Cr₃PtAu₄ (#65); r2SCAN meta-GGA (remark: not the ground state); mean interatomic distance between gold and its 12 nearest neighbouring atoms 2.880 Å
Ag₃Au₅Ga₆ (#38); r2SCAN meta-GGA; mean interatomic distance between gold and its 12 nearest neighbouring atoms 2.959 Å
Pd₃Cu₃Au₂ (#65); r2SCAN meta-GGA; mean interatomic distance between gold and its 12 nearest neighbouring atoms 2.734 Å
TiCuAu₈ (#12); r2SCAN meta-GGA; mean interatomic distance between gold and its 12 nearest neighbouring atoms 2.878 Å; mean interatomic distance between copper and its 12 nearest neighbouring atoms 2.853 Å
Ni₅Cu₂Au₂ (#71); DFT (PBEsol); mean interatomic distance between gold and its 12 nearest neighbouring atoms 2.612 Å
MnAu₈Cu₂ (#12); DFT (PBEsol); mean interatomic distance between gold and its 12 nearest neighbouring atoms 2.827 Å
IrAgAuZn6 (Cm); r2SCAN meta-GGA; mean interatomic distance between gold and its 12 nearest neighbouring atoms 2.783 Å; mean interatomic distance between silver and its 12 nearest neighbouring atoms 2.785 Å
AgAu₅Ge₂ (#38); DFT (PBEsol); mean interatomic distance between gold and its 12 nearest neighbouring atoms 2.900 Å